Computed values

r²SCAN+rVV10 run on Cl10CoGd6 [No. 2] finished: atomic volume = 27.6 A^3/atom
GGA-PBE run on Pt3Sb4Zr3 [No. 220] finished: mass per unit volume = 10.48 g/cm3, E_compound − E_competing phases = -46 meV atom⁻¹, crystal binding energy relative to isolated atoms = 5.40 eV per atom
r2SCAN meta-GGA run on Li8SnSi [I41/a] finished: formation enthalpy = -0.30 eV per atom
r²SCAN+rVV10 run on Co3Mn5Si2 [No. 109] finished: largest atomic magnetic moment = 3.25 Bohr magnetons